r2SCAN meta-GGA gives a neutral Pt vacancy in HfFe4Pt (F-43m) (24-atom cell) a mean radial shift ⟨Δr⟩ of the defect's first neighbours (negative if inward) of -0.012 Å and a largest displacement magnitude among host-lattice atoms of 0.027 Å.
MACE-MPA-0 (machine-learned potential) gives the neutral Vac_Mg defect in MgCu2O4 (Imma) (vs. pure elements, 28 atoms/cell) (remark: doubtful: it relaxed to a cell whose proportions differ from the given one's by over 8%) a formation enthalpy of 7.7 eV.
DFT-LDA gives Pu2Ni2In(100) surface (P4/mbm) (14.2 Å thin film) (remark: not the ground state) a magnetic moment of 2.0 Bohr magnetons per atom.
r2SCAN meta-GGA predicts that the P_O defect in corundum-type vanadium trioxide (R-3c) (1/24 substitution) (remark: doubtful: the cells may be in different spin or electronic states, so their differences needn't come from the stated change) has a substitutional energy of 6.6 eV.
BEEF-vdW gives TaTi6Nb5Al12 (I4mm) (remark: doubtful: it includes the strain energy of another functional's geometry) an excess enthalpy over a mechanical mixture of P4/mmm TiNbAl2 and P4/mmm TaTiAl2 of 0.514 meV per atom.
r²SCAN-L gives ordered In0.5Al0.5S (P-1) an atomic volume of 25 Å3/atom.
DFT (PBEsol) predicts that Pd4Cu3Al2 (P-3m1) (remark: without LO-TO splitting) has a top zone-centre optical mode of 293 cm⁻¹.
rev-vdW-DF2 predicts that Ta11CdS24 (P-62m) has an electronic density of states near the Fermi level (within about 0.4 eV) of 0.472 states/eV per atom.
optPBE-vdW predicts that SmPdZn (P-62m) has an electronic density of states near the Fermi level (within about 0.2 eV) of 2.734 states/eV per atom, a near-EF spin polarization of 85.07 % and a maximum local spin moment of 5.461 μ_B.
DFT (PBEsol) predicts that InGa2BNP3 (P1) has an effective mass of electrons of 0.25 mₑ.
DFT (PBEsol) predicts that the I_Se defect in Y2Ga2Se (R-3m) (1/7 substitution) has an electronic density of states near the Fermi level (within about 0.4 eV) of 0.255 states/eV per atom.
DFT-LDA gives CaGaI3(110) surface (C2/m) (12.9 Å thin film) an electron affinity (EA) of 3.1 eV.
r2SCAN meta-GGA gives the Li_Al defect (15-fold site) in Fe3Al2Si3 (P-1) (1/8 substitution) (remark: doubtful: the moment doesn't fit the electron count, so bands are partly filled on this k-mesh) a calculated highest occupied to lowest unoccupied eigenvalue gap of 0.000 eV.
DFT (PBEsol) predicts that V4O2H7F (P1) has an atomic volume of 9 Å3/atom.
r2SCAN meta-GGA predicts that a two-dimensional crystal of ordered GaTe0.5S0.5 has a calculated largest gap near EF of 1.376 eV and a calculated highest occupied to lowest unoccupied eigenvalue gap of 1.376 eV.
DFT (PBEsol) gives CaMg4Pd2 (P42/mnm) a calculated bandgap energy of 0.0 eV.
HISS gives Y3ZnGa3Ge2(10-10) surface (P-62m) (18.3 Å thin film) an E_vac − EF of 3.0 eV.
MS2 gives ordered Mg6ZnIn1.5Ga0.5 (P-6) (remark: doubtful: it includes the strain energy of another functional's geometry) a ΔHf of -0.1 eV per atom.
DFT (PBEsol) predicts that NaAlSe2(001) surface (C2/m) (11.3 Å thin film) has a surface energy σ of 0.5 J/m^2.
HSE06 hybrid DFT gives SrSnF6(001) surface (Fm-3m) (4.4 Å thin film) a calculated lowest direct bandgap of 7.716 eV.
r2SCAN meta-GGA predicts that Ni substituting for Pd in LuPdAs (P31m) (1 in 9) has a lattice parameter a of 6.939 Å, a lattice constant c of 3.908 Å, a mean distance between the dopant and its 4 nearest neighbours of 2.513 Å and a relative change in volume per atom of -1.114 %.
DFT-LDA predicts that the neutral Vac_Ge defect (site 6 of 7) in Ge7Si5 (Pm) (supercell of 24 atoms) has a calculated highest occupied to lowest unoccupied eigenvalue gap of 0.000 eV.
HSE06 hybrid DFT gives CaSn2Te3(010) surface (Immm) (9.4 Å thin film) a calculated bandgap energy of 1.0 eV.
r2SCAN meta-GGA gives the Sb_Si defect (next to 4 Si) in ordered Sn0.125Ge0.25Si0.625 (I-42m) (1/25 substitution) a substitutional energy of 1.2 eV.